coherent, periodic (001) multilayer of perovskite-phase BaTiO3 and BaSnO3, 3 and 1 cation planes in turn, stress-free, space group Amm2, pseudocubic axes a ≤ b, single domain at 0 K and fixed strain | GGA-PBEsol (remark: the same calculation in r2SCAN+rVV10 missed its lab check; the cell is polar, so this may be a frozen ferroelectric's response) | secant permittivity along the layer normal between ±1 MV/cm 53.1 | polarization change ΔP_⊥ under 1 MV/cm applied normal to the layers 4.61 μC cm⁻² | out-of-plane ESD at 1 MV/cm 2.29 J/cm³
I on IrSi(011) (b < a < c), Si-terminated and precovered with 5.1 F adatoms/nm², periodic surface cell of 1.57 square nanometres | RPBE//rev-vdW-DF2 (remark: the same calculation in rev-vdW-DF2 missed its lab check on clean surfaces) | E_ads (negative if bound) -1.68 eV | shift in adsorption energy vs. the clean surface (positive if weaker) 0.46 eV
amorphous In-Zn-O with In:Zn = 5:1, In atom (bonded to 5 O; 3.97 Å from the defect) at an O vacancy holding two H (charge 0; as two H on metals; the missing O was bonded to 3 In; nearest metals In at 1.8 Å, In at 2.3 Å, In at 2.4 Å, In at 3.1 Å and In at 3.3 Å) | r²SCAN (remark: such values missed their lab check, which had only other elements; a learned potential made the glass) | ¹¹⁵In NQCC (C_Q) -161 MHz | η_Q 0.34
a shorted capacitor of polar (Pca21) HfO2 (001) between Nb-ended NbN(111) electrodes, 8 cation planes thick, rock-salt NbN strained to fit the film, abrupt single-domain model, polarization counted from cubic fluorite | PBEsol with a finer k-mesh on r²SCAN+rVV10 geometries (remark: the same calculation in r2SCAN+rVV10 missed its lab check; includes any change in the interface's bonding) | ferroelectric modulation of the electron barrier height (polarisation away from minus towards the electrode) -0.82 eV
amorphous Si3N4 with 4.3 NH2 and 4.3 NH per nm², band of the symmetric N-H stretch of NH2 bonded to Si (the lower in wavenumber of 2 such; one mode per cell) at the reacting site after the step N-H* + SiMe3(NMe2) → N-SiMe3* + HNMe2, 1.2 nm² cell | GGA-PBEsol (remark: not checked against measurements; one small patch, and a learned potential made the glass; the product may have lower forms; rough, from few k-points) | infrared intensity per cell, sum of the two in-plane polarizations 75 km/mol
h-La2O3(0001), bare, etch step COF2(g) → COF (on 1 La and 1 O) + F (on 3 La), with the surface's La-O formed (COF2 breaking its C-F bond), lateral cell size: 1.20 nm² | HSE06-D3(BJ)//r²SCAN+rVV10 (remark: not checked against measurements; the path starts from an adduct; the saddle covers only a later part of the step) | forward barrier from the adsorbed state 0.09 eV | transition-state energy relative to the separated reactants -1.95 eV
amorphous Ga-Zn-O with Ga:Zn = 1:5, Ga atom (with a share of the trapped electrons; neighbours O at 1.91, 1.93 and 1.94 Å; nearest metal Zn at 2.54 Å; 1.44 Å from the defect) at an O vacancy with one H 2.1 Å away (charge -1; as H on metal; the missing O was bonded to 1 Ga and 2 Zn; the metals nearest to the vacant site are Ga at 1.4 Å, Zn at 1.7 Å, Zn at 1.7 Å, Zn at 2.9 Å and Ga at 3.2 Å) | LAK ΔSCF on r²SCAN geometries (remark: not checked against measurements; a learned potential made the glass; metals trap two of the electrons, and in HSE06 such forms are almost never as stable as charge +1; without the cell's charged background, about 0.2 eV higher per unit of positive charge) | gallium 2p core-level binding energy minus its mean value in the film without defects -0.33 eV
gas-phase reaction In(NH2)2Cl + NH3 → In(NH2)3 + HCl | ωB97X-D3(BJ) | In–Cl bond distance (reacting bond, first reactant) 2.32 Å | Mayer bond order of the first reactant's reacting indium–chlorine bond 0.96 | net charge on the In atom in reactant 1 by Hirshfeld partitioning 0.69 e | internuclear distance of the reacting H–N bond in the second reactant 1.01 Å | second-reactant Mayer bond order for the H–N bond that undergoes reaction 1.00
Si2N2O, Si PKA, sinoite structure, c < b < a, PKA bonded to 3 N and 1 O, 200-atom cell, 0 K, recoil along [-0.25 0.69 1], 46° from the nearest bond direction, impact parameter 0.5 Å to the O atom 3.3 Å ahead, single trajectory at E_PKA = 46.9 eV | r²SCAN molecular dynamics | displacement of the primary knock-on atom from its lattice site at 37.13 fs 2.70 Å | displacement of the primary knock-on atom from its lattice site at 54.69 fs 2.95 Å | displacement of the primary knock-on atom from its lattice site at 82.48 fs 2.97 Å | displacement of the primary knock-on atom from its lattice site at 122.83 fs 2.48 Å | displacement of the primary knock-on atom from its lattice site at 184.75 fs 0.65 Å | displacement of the primary knock-on atom from its lattice site at 275.48 fs 0.13 Å
CO loss from adsorbed Ir(hfac)(CO)2, Ir(hfac)(CO)2* → Ir(hfac)(CO)* + CO*, on Ir(111) at an Al precoverage of 11.2 nm⁻², 1.61 nm² cell, hfac: hexafluoroacetylacetonate | rev-vdW-DF2 (remark: the surface itself rearranges; the search may have missed a lower arrangement of the layer) | d(Ir–C) at the transition state for the bond being cleaved 2.55 Å | TS imaginary mode frequency with a frozen slab (absolute value) 137 cm⁻¹ | Q_ads^TS (Bader, net) -4.50 e | zero-point energy contribution to the forward activation barrier -0.03 eV
Ge at the (10-13)[1-210] symmetric tilt grain boundary of hcp Ru, solute on the Ru site 2.3 Å away from the interface plane, boundary area of 0.67 nm² per solute atom | r²SCAN (remark: this method missed its lab check) | solute segregation energy, referenced to a substitutional site in bulk Ru (negative values favour segregation) -0.20 eV
amorphous Ga-Zn-O with Ga:Zn = 2:1, O atom (bonded to 2 Ga and 1 Zn; 2.53 Å from the defect) at an O vacancy (charge +2; the missing O was bonded to 3 Ga; nearest metals Ga at 2.7 Å, Ga at 2.7 Å, Ga at 3.3 Å, Zn at 3.3 Å and Ga at 3.3 Å) | HSE06 on r²SCAN geometries (remark: such values missed their lab check; a learned potential made the glass) | C_Q (e²qQ/h) of ¹⁷O 4.13 MHz